Calculated properties

PbTeO3 (lead(II) tellurite) (P21/m), under uniaxial strain of +2% in the [010] direction by r²SCAN → maximum first-shell bond length around lead 2.712 Å, mean lateral strain ε_lat -0.727 %
Ge3SiC4 (P3m1) by PBE+D3(BJ) → volume per atom 16.0 Å³ per atom